DFT results

La$_5$Si$_3$ (space group P6$_3$/mcm, No. 193), (10$\bar{1}$1)-oriented surface by r2SCAN+rVV10 → surface energy per unit area 1.05 J/m^2
ZnBeSe$_2$ (space group I$\bar{4}$2d, No. 122) by r2SCAN+rVV10 → elongation of the equilibrium morphology 1, equilibrium crystal shape (ECS) flatness 1.01, largest {hkl} Wulff area fraction 67 %, mean specific surface energy of the Wulff polyhedron 0.62 J/m^2, formation energy E$_f$ of 5 nm NPs -0.777 eV per atom, Wulff shape sphericity Ψ 0.90
GaAlBi2 (space group I-42d), face: (1 1 6) by r2SCAN+rVV10 → mean specific surface energy of the Wulff polyhedron 0.57 J/m^2, equilibrium crystal shape (ECS) flatness 1, elongation of the equilibrium morphology 1.05, Wulff shape sphericity Ψ 0.94, formation energy E$_f$ of 5 nm NPs 0.162 eV per atom, area fraction of {116} facets in the Wulff shape 0.0 %
Sr-åkermanite (Sr2MgSi2O7) (space group P-421m) by r2SCAN meta-GGA → net spin moment 0.00 Bohr magnetons per atom
Fe$_2$Ni (space group Cmcm, No. 63), (021)-oriented surface by r2SCAN meta-GGA → work function 3.97 eV
OsSb$_{16}$Si$_{16}$Te$_{47}$ (space group P1, No. 1) by r2SCAN+rVV10 → formation energy per atom -0.10 eV per atom
Co$_3$Al$_2$B$_2$ (space group Cmmm, No. 65), (111)-oriented surface, treated as non-magnetic by r2SCAN meta-GGA → work function 4.91 eV
Na$_3$SnO$_3$(NH$_2$) (space group P$\bar{1}$, No. 2) by r2SCAN meta-GGA → mean atomic volume 12.7 Å3/atom
Tl4PbTe3 (space group I4/mcm), (001) surface by r2SCAN+rVV10 → surface energy per unit area 0.31 J/m^2
Hf6Al2N (space group Fm-3m), dilute Nb solute by r2SCAN meta-GGA → solution energy of Nb -0.10 eV, niobium solution energy E$_{sol}$ at saturation -0.02 eV, Nb-induced volume change per dopant atom 3.9 Å3
diholmium triselenide (space group Fddd, No. 70), (100)-oriented surface by r2SCAN meta-GGA (remark: on (100), next to Ho and Se) → DFT-r2SCAN reaction barrier for H$_2$ dissociation from the adsorbed molecular precursor 1.53 eV, r2SCAN activation energy for H$_2$ dissociation from the gas phase 1.364 eV, DFT-r2SCAN energy of side-by-side H$_2$ dissociation products 0.86 eV, E$_{TS}$ for H$_2$ dissociation in r2SCAN 1.36 eV
YIn$_2$Sn (space group P4/mmm, No. 123), (111)-oriented surface by r2SCAN meta-GGA (remark: on (111), next to In, Sn and Y) → r2SCAN activation energy for H$_2$ dissociation from the gas phase 0.73 eV, DFT-r2SCAN reaction barrier for H$_2$ dissociation from the adsorbed molecular precursor 0.96 eV, E$_{TS}$ for H$_2$ dissociation in r2SCAN 0.73 eV, DFT-r2SCAN energy of side-by-side H$_2$ dissociation products 0.58 eV
Li$_4$Ni$_3$Fe$_3$W$_2$O$_{16}$ (space group Cm, No. 8) by r2SCAN+U → modulus of rigidity 67 GPa, Young's modulus E 172 GPa
BiCdSe$_2$Br (space group Pnma, No. 62) by r2SCAN+rVV10 → volumetric mass density 6.86 g/cc, energy above the convex hull of competing phases -10 meV atom⁻¹, E$_{coh}$ 2.84 eV per atom
Zn(BF$_4$)F (space group C2/c, No. 15) by r2SCAN+U, scaled to measurement → E$_{em}$(Mn²⁺) from r²SCAN+U 2.13 eV
MgTi$_3$C (space group Pm$\bar{3}$m, No. 221), treated as non-magnetic by r2SCAN meta-GGA → volumetric mass density 3.90 g/cc, E$_{coh}$ 5.06 eV per atom, D(E$_F$) 0.563 per eV per atom
V2C (space group Pbcn), dilute Bi solute by r2SCAN meta-GGA → solution energy of Bi 5.70 eV, bismuth solution energy E$_{sol}$ at saturation 5.70 eV, Bi-induced volume change per dopant atom 10.3 Å3
Ti$_3$Sn$_7$O$_{20}$ (space group Cmmm, No. 65) by r2SCAN meta-GGA → energy above the convex hull of competing phases 22 meV atom⁻¹, E$_{coh}$ 5.41 eV per atom
Ba$_3$SiO (space group Pnma, No. 62), Ag-for-Ba substitution by the study of a defect (r2SCAN+rVV10, against HSE06's band edges) → defect formation energy E$_f$ (E$_F$ at midgap, most favorable chemical potentials) 1.37 eV, defect formation energy E$_f$ (most stable site, E$_F$ at mid-gap, growth conditions favoring the defect) 1.37 eV
TiW$_2$O$_8$ (space group C2/m, No. 12) by r2SCAN meta-GGA (remark: relaxed again to a c axis 6% longer than its try's; without LO-TO splitting) → ω$_{max}$(Γ) 1035 cm⁻¹
ordered In$_{0.25}$Al$_{0.75}$P (space group P$\bar{4}$3m, No. 215), Pd-for-In substitution by r2SCAN, against HSE06's band edges → donor ionization energy 1.91 eV, E$_A$ − E$_V$ 1.21 eV, distance of the deepest charge transition level from the closer band edge 1.20 eV
NdMgHg (space group P$\bar{6}$2m, No. 189) by r2SCAN meta-GGA (remark: 4f moments left out) → net spin moment 0.00 Bohr magnetons per atom
Ta$_6$ReAu (space group P4/mmm, No. 123) by r2SCAN+rVV10 → K$_0$ 231 GPa
CsCl-type SrCd, (110)-oriented surface by RPBE (remark: relaxed again to a volume 9% larger than its try's) → RPBE ΔE$_{ads}$(*N) 0.15 eV
BaY2Si2O7F2 (space group P-1) by HSE06 hybrid DFT → calculated smallest direct band-gap energy E$_g$,dir 6.93 eV, calculated band gap with SOC 6.93 eV
NaHgAsO$_4$ (space group Cmcm, No. 63) by HSE06 hybrid DFT → calculated energy band gap 2.95 eV
SrAs$_2$O$_6$ (space group P$\bar{3}$1m, No. 162), (10$\bar{1}$1)-oriented surface by r2SCAN meta-GGA → cation-site H$_2$O adsorption energy -0.90 eV, cation-site NH$_3$ adsorption energy -0.86 eV, ΔΔE_ads(H$_2$O − NH$_3$) at a metal/metalloid ion site -0.04 eV
tricobalt boride (space group Pnma, No. 62), (201)-oriented surface by r2SCAN meta-GGA → work function 4.70 eV
Zn$_2$V$_4$O$_9$ (space group C2/c, No. 15), (001)-oriented surface by r2SCAN+U+rVV10 → E$_{vac}$ − E$_{VBM}$ 4.83 eV
In$_2$TeS$_4$ (space group I4/m, No. 87) by r2SCAN+rVV10 → K$_0$ 27 GPa
beta-Zr$_2$N$_2$S by r2SCAN meta-GGA → formation energy per atom -1.99 eV per atom
CsTeSe$_3$ (space group P2$_1$/c, No. 14) by the study of doping limits (r2SCAN+rVV10, against HSE06's band edges) → p-type dopability limit above the valence band edge -0.62 eV